Computed values

crystal  case  functional  remark  ²⁷Al Fermi contact coupling A_iso [MHz]  b(²⁷Al) = (A∥ − A_iso)/2 [MHz]
theta-alumina  nitrogen incorporated on the oxygen sublattice next to an oxygen-site vacancy, charge 0, spin 1/2, on the O site with 3 Al at a mean 1.83 Å and the O site with 4 Al at a mean 1.93 Å, about Cs symmetry, nucleus: Al with 4 O at 1.87 to 1.95 Å and 1 N at 1.89 Å, 3.43 Å from the atom with the most spin, mean of 2 alike  PBEsol on HSE06 geometries  this charge is never the stable one; the isotropic part lacks core polarization  13.7  4.03